Calculated properties

formula	system	functional	remark	defect-to-electrode electron transfer (Bader charge analysis)	shortest bond length of the O atom, to Hf [Å]	net atomic charge of O from Bader analysis [e]
interstitial O in a stack of amorphous HfO2 between TiN(111) electrodes with 5.2 more O per nm²	1.3 Å from the electrode's outer plane at interface 2, 8.6×10¹³ per cm²	DFT-r2SCAN	one site in one model; the defect moves or rebonds away from this site	0.05	2.06	-1.41